DFT results

Calculations on the (001) surface of galena (PbS) (Fm-3m) (8.9 Å film) with vdW-DF-C09 yield a conduction band minimum below the vacuum level of 3.6 eV. Experimentally, PbS (Fm-3m) has an electron affinity of 4.6 eV (300 K).

With RPBE, we obtain for the (11-20) surface plane of AlGaP2 (R3m) (5.8-Å-thick slab) a conduction band minimum below the vacuum level of 4.8 eV.

Calculations on the (110) surface plane of rutile titanium dioxide (16.2-Å-thick slab) with r2SCAN+rVV10 yield a conduction band minimum below the vacuum level of 5.6 eV. Experiment gives TiO2 (rutile, P42/mnm) an electron affinity of 3.9 eV (approximate).

With LDA, we obtain for a sheet of Pt2SSe2Te (P3m1) (1 layer) (remark: doubtful) a conduction band minimum below the vacuum level of 5.2 eV.

Calculations on the (100) surface of BiYO2Te (I4mm) (7.8 Å film) with rev-vdW-DF2 yield a conduction band minimum below the vacuum level of 2.8 eV.

Calculations on the (11-20) surface plane of 2H delafossite copper indium oxide (6.6-Å-thick slab) with GGA-PBE yield a conduction band minimum below the vacuum level of 4.1 eV.

With GGA-PBE, we obtain for the (110) surface plane of zinc blende cadmium sulfide (14.4-Å-thick slab) a conduction band minimum below the vacuum level of 4.5 eV. In experiments on CdS (P63mc), the electron affinity is 4.5 eV (n-type).

With GGA-PBE, we obtain for the (11-20) surface plane of Ga5P2As2Sb (R3m) (4.1-Å-thick slab) a conduction band minimum below the vacuum level of 3.7 eV.

With GGA-PBEsol, we obtain for the (100) surface plane of zirconia (ZrO2) (P4_2/nmc) (8.9-Å-thick slab) a conduction band minimum below the vacuum level of 2.1 eV. Experiment gives ZrO2 (phase not stated) an electron affinity of 2.07 eV.

With GGA-PBE, we obtain for the (100) surface of HfZrO4 (P21) (10.1 Å film) a conduction band minimum below the vacuum level of 3.7 eV.

With HSE, we obtain for a two-dimensional crystal of chromium tribromide (CrBr3) (R-3) (layer number N = 1) a conduction band minimum below the vacuum level of 4.5 eV.

With GGA-PBE, we obtain for the (100) surface plane of tetragonal strontium hafnate (I4/mcm) (8.6-Å-thick slab) a conduction band minimum below the vacuum level of 2.3 eV.

With LDA, we obtain for a two-dimensional crystal of BiSb3Se3Te3 (Cm) (2 monolayers) (remark: doubtful) a conduction band minimum below the vacuum level of 4.4 eV.

Calculations on a slab model of the (010) surface of AlGa2P3 (~12 Å slab cut parallel to the {110} planes of the cubic parent structure) with HSE06@PBE yield a conduction band minimum below the vacuum level of 4.1 eV.

Calculations on a two-dimensional crystal of Al2SeS (P6_3mc) (3 monolayers) with r2SCAN+rVV10 (remark: doubtful) yield a conduction band minimum below the vacuum level of 4.1 eV.

With GGA-PBE, we obtain for the (001) surface plane of B1 yttrium nitride (12.3-Å-thick slab) a conduction band minimum below the vacuum level of 3.0 eV.

Calculations on a sheet of α-Hg2MoO4 (C2/c) (1 layer) with r²SCAN yield a conduction band minimum below the vacuum level of 4.6 eV.

Calculations on the (010) surface plane of aluminum tantalate (AlTaO4) (Pbcn) (5.6-Å-thick slab) with GGA-PBEsol yield a conduction band minimum below the vacuum level of 3.1 eV.

With GGA-PBEsol, we obtain for the (100) surface plane of Zn3Hg2MgO6 (C2) (10.1-Å-thick slab) a conduction band minimum below the vacuum level of 5.1 eV.

With GGA-PBEsol, we obtain for the (001) surface plane of FeRbS2 (C2/c) (7.2-Å-thick slab) a conduction band minimum below the vacuum level of 4.4 eV.

With PBEsol+D3(BJ), we obtain for a sheet of beta-TeO2 (Pbca) (2 layers) a conduction band minimum below the vacuum level of 3.3 eV.

With LDA, we obtain for the (010) surface plane of ZnMg2O3 (Immm) (4.2-Å-thick slab) a conduction band minimum below the vacuum level of 3.1 eV.

Calculations on the (001) surface plane of m-hafnium oxide (7.9-Å-thick slab) with r²SCAN yield a conduction band minimum below the vacuum level of 2.7 eV. When HfO2 (phase not stated) is measured, the electron affinity is 2.7 eV.

With revPBE, we obtain for the (11-20) surface of Li2GeWO6 (R-3) (10.1 Å film) a conduction band minimum below the vacuum level of 4.3 eV.